Calculated properties

Q: What does r2SCAN give for Bi substituting for Zn (Bi$_{\mathrm{Zn}}$) in wurtzite OZn [P6$_3$mc, hexagonal] (charge +3, atom: Zn with 3 O at 1.90 to 1.91 Å, 5.3 Å from the defect)?
A: The ground-state partial charge on zinc from Bader analysis is 1.23 e and the Bader charge difference Δq of Zn (defective minus pristine crystal) is -0.04 e.

Q: What does harmonic transition-state theory on rev-vdW-DF2 give for the elementary step cyclo-C6* → open-chain C6* over Ir(111) (chain-C6: a chain of bare carbon atoms, ring-C6: a ring of bare carbon atoms) (remark: this method missed its lab check on barriers)?
A: The log₁₀ of the forward rate constant k$_f$ (s⁻¹) at 200 °C is -1.0, the log₁₀ of the forward rate constant k$_f$ (s⁻¹) at 300 °C is 1.6, the log₁₀ of the forward rate constant k$_f$ (s⁻¹) at 400 °C is 3.5 and the 300 °C reverse rate constant, log10(k/s⁻¹) is 0.9.

Q: What does HSE06 give for Si at an interstitial site (Si$_{\mathrm{i}}$) in B3 AlP (charge +2) (remark: its small supercell probably lowers the symmetry)?
A: The nearest-neighbor Si–Al distance is 2.58 Å, the Si–Al distance (2nd to 4th nearest Al atoms) is 2.59 Å, the Si–P distance to the 3 nearest P neighbors is 2.68 Å and the Si–P distance (4th to 6th nearest P atoms) is 2.73 Å.

Task: estimate the PBE0-D3(BJ) on r2SCAN+rVV10 geometries result for the reaction Si-C + HF → Si-F + H-C of one molecule with one Si-C bond in H-free amorphous silicon oxycarbide with 9 at.% C (Si$_{42}$C$_{10}$O$_{64}$ model) (at one 1.97 Å bond picked for a low transition state, with the attacked Si bonded to 2 O and 2 C, and the leaving C to 4 Si at angles of 84°, 104° and 129° to the bond) (remark: not checked against measurements; the glass is a bond-switching model).
Answer: energy of the pre-reaction complex relative to the gas-phase molecule and the bare glass -0.46 eV